Calculated properties

Crystal	Symmetry	System	measured	Method	Remark	Result
In2Si2O7 (indium disilicate)	C2/m, No. 12	-	-	r2SCAN	doubtful: it includes the strain energy of another functional's geometry	ΔEf -2.5 eV/atom
A15 AlV3	-	-	-	r2SCAN	doubtful	near-Fermi-level density of states (DOS, window half-width ≈ 0.4 eV) 1.163 states/eV per atom; spin polarization P close to the Fermi level -20.57 %
SnGeSi8	R3m, No. 160	point defect V_{Si}^× (site 8 of 8), 30-atom cell, from the pure elements	-	LDA	doubtful: it includes the strain energy of another functional's geometry	formation energy E_f 3.0 eV
rhombohedral graphite (carbon)	R-3m, No. 166	freestanding sheet, 3 layers	C (graphene): work function = 4.5 eV (monolayer, neutral graphene)	LDA	doubtful	work function 4.5 eV
(11-20)-oriented HfSiC2 surface	P3m1, No. 156	10.1 Å film	-	HSE06@PBE	-	calculated band gap Eg 2.0 eV
TaW	-	(100) film, about 11 Å thick	-	PBE	-	work function 4.1 eV
Co2Ni	P-3m1	(0001) surface, 18.0 Å film	-	r2SCAN	-	work function 5.2 eV
(100)-oriented Ga3Zr surface	I4/mmm, No. 139	3.9 Å film	-	SevenNet-0 (machine-learned potential)	-	surface energy γ 1.3 J/m^2